Computed values

## amorphous InGaZnO4 (a-InGaZnO4), Zn atom (bonded to 4 O; 3.13 Å from the defect) at an O vacancy (charge 0; the missing O was bonded to 3 In and 1 Zn; nearest metals In at 1.5 Å, In at 2.0 Å, In at 2.4 Å, Zn at 2.5 Å and Zn at 3.1 Å)
HSE06 on r²SCAN geometries results
remark: such values missed their lab check; a learned potential made the glass
quadrupole coupling C_Q of ⁶⁷Zn: -17.2 MHz

## amorphous oxide with a metal composition of In:Ga:Zn = 1:1:2, Zn atom (bonded to 5 O; to 4 O without the defect; 2.97 Å from the defect) at an O vacancy (charge +2; the missing O was bonded to 1 In, 1 Ga and 2 Zn; nearest metals Zn at 1.8 Å, In at 2.3 Å, Zn at 2.5 Å, Zn at 3.0 Å and Ga at 3.1 Å)
r²SCAN results
remark: such values missed their lab check; a learned potential made the glass; includes a lasting rearrangement of the glass
quadrupole coupling C_Q of ⁶⁷Zn: 25.7 MHz
field-gradient asymmetry η: 0.58

## amorphous In-Ga-Zn oxide (In:Ga:Zn = 1:1:4), Zn atom (bonded to 4 O; 3.93 Å from the defect) at interstitial H (charge -1; as H on metal; nearest metals Ga at 1.6 Å, Zn at 2.6 Å, Zn at 2.9 Å, Zn at 3.0 Å and Zn at 3.0 Å)
HSE06 on r²SCAN geometries results
remark: such values missed their lab check; a learned potential made the glass; usually not the lowest form at this charge
quadrupole coupling C_Q of ⁶⁷Zn: 20.6 MHz

## a-InZnO (In:Zn = 1:1), Zn atom (bonded to 4 O; 3.70 Å from the defect) at an O vacancy holding two H (charge +2; as one H on metal and a hydroxyl; the missing O was bonded to 2 In and 1 Zn; nearest metals Zn at 1.9 Å, In at 2.0 Å, In at 2.3 Å, In at 3.2 Å and In at 3.4 Å)
r²SCAN results
remark: such values missed their lab check; a learned potential made the glass
quadrupole coupling C_Q of ⁶⁷Zn: 30.9 MHz
field-gradient asymmetry η: 0.08

## amorphous In-Ga-Zn oxide (In:Ga:Zn = 3:1:1), Zn atom (bonded to 5 O; 2.81 Å from the defect) at interstitial H (charge +1; as a hydroxyl; nearest metals In at 2.4 Å, In at 2.8 Å, Zn at 2.8 Å, In at 2.8 Å and In at 2.9 Å)
HSE06 on r²SCAN geometries results
remark: such values missed their lab check; a learned potential made the glass
quadrupole coupling C_Q of ⁶⁷Zn: 25.5 MHz

## a-InZnO (In:Zn = 1:3), Zn atom (bonded to 4 O; 3.82 Å from the defect) at an O vacancy holding two H (charge 0; as two H on metals; the missing O was bonded to 2 In and 2 Zn; nearest metals Zn at 1.9 Å, Zn at 2.3 Å, In at 2.4 Å, In at 2.6 Å and Zn at 2.7 Å)
r²SCAN results
remark: such values missed their lab check; a learned potential made the glass; includes a lasting rearrangement of the glass
quadrupole coupling C_Q of ⁶⁷Zn: 16.5 MHz
field-gradient asymmetry η: 0.48

## amorphous In-Ga-Zn oxide (In:Ga:Zn = 1:3:6), Zn atom (bonded to 4 O; 3.94 Å from the defect) at interstitial H (charge +1; as a hydroxyl; nearest metals Ga at 2.4 Å, In at 2.6 Å, In at 2.6 Å, Zn at 2.7 Å and Zn at 2.9 Å)
LAK on r²SCAN geometries results
remark: such values missed their lab check; a learned potential made the glass
quadrupole coupling C_Q of ⁶⁷Zn: 16.0 MHz